Simulation summary

We ran GGA-PBE on Pb2ZrTiO6 (space group I4mm) and found that its total energy with respect to the P4/mmm structure is -40.50 meV/atom.
When Sr2ZrTiO6 (space group Amm2) is calculated with rigid-ion Morse (force field), the total energy with respect to the P4/mmm structure is 0.00 meV/atom.